Computed values

[r2SCAN meta-GGA] Pb4SnTe5 (C2/m): a = 7.964 Å, unit-cell parameter b = 4.597 Å, lattice parameter c = 18.98 Å
[DFT (PBE)] Cd5HgTe6 (P3m1): a = 4.680 Å, lattice parameter c = 23.02 Å